DFT results

DFT (r2SCAN) gives RbH2Cl3 [C2/c] a phonon free energy at 50 K of 76 meV per atom, a phonon free energy at 100 K of 69 meV per atom, a phonon free energy at 200 K of 46 meV per atom, a phonon free energy at 298 K of 13 meV per atom, a phonon free energy at 600 K of -120 meV per atom and a phonon free energy at 1000 K of -349 meV per atom.